- OH-covered Cu2O(100) (5.6 bridging OH per nm²), a model for native Cu oxide, reaction [C5H7O2]* + Ru(tmm)(CO)3 → [C5H7O2]Ru(tmm)(CO)2* + CO (Ru(tmm)(CO)3 = tricarbonyl(trimethylenemethane)ruthenium) at a full inhibitor layer of acetylacetone (enol) (bound by Hacac + OH* → C5H7O2* + H2O; 2.8 per nm²), less one molecule per cell,, supercell area of 1.43 nm²: r2SCAN+rVV10 (remark: not checked against measurements; the separated products may be too high) reaction energy (from the separated reactants to the separated products) 1.05 eV
- SiH3CH3 adsorbed on Si-terminated ZrSi2(021) (axes c < a < b): rev-vdW-DF2 (remark: this method missed its lab check on binding energies) harmonic free energy of adsorption at 10 Pa (200 °C) 0.66 eV, harmonic free energy of adsorption at 10 Pa (300 °C) 0.88 eV, harmonic free energy of adsorption at 10 Pa (400 °C) 1.09 eV
- B20 PtAl: rev-vdW-DF2 highest phonon frequency, without LO-TO splitting 361 cm-1, zero-point energy 0.036 eV/atom, vibrational entropy at 298 K per mole of formula units 63.8 J/(mol K)
- the gas-phase reaction Zr(NMe2)3(OEt) → Zr(NMe2)3 + OEt: a collision-limit estimate on ωB97M(2)//PBE0-D3(BJ) (remark: not checked against measurements) log10 of an upper bound on the high-pressure rate constant in s⁻¹ (200 °C) -34.7, log10 of an upper bound on the high-pressure rate constant in s⁻¹ (300 °C) -25.3, log10 of an upper bound on the high-pressure rate constant in s⁻¹ (400 °C) -18.7